## eta-diiron carbide, without spin polarization
MS2 results
remark: doubtful: it includes the strain energy of another functional's geometry
E − EFM (reference started ferromagnetic): 352.2 meV per Fe atom

## Pb2HfSnO6 (P4/mmm)
mBJ results
direction-averaged hole mass mh (harmonic mean): 0.629 mₑ

## MnPbS2 (C2/m)
PBE results
computed bandgap: 0.48 eV

## cubic perovskite rubidium zinc fluoride (Pm-3m), +1.5% (111) biaxial strain, out-of-plane dimension fixed
WC+SOC results
remark: doubtful
direction-averaged hole mass mh (harmonic mean): 1.169 mₑ